Calculated properties

Q: What does DFT-r2SCAN give for Hf5ZrSn2Ge [Amm2, No. 38] (+2.4% uniaxial strain parallel to [010])?
A: The lattice constant a is 3.772 Å, the lattice constant b is 13.48 Å, the lattice constant c is 7.580 Å, the density is 11.14 g/cm³, the mean distance to the nearest neighbour is 2.838 Å and the shortest distance from Zr to its first shell of neighbours is 2.695 Å.